According to PBEsol, Na2InI3 (Immm) has a formation energy of -1.1 eV atom⁻¹.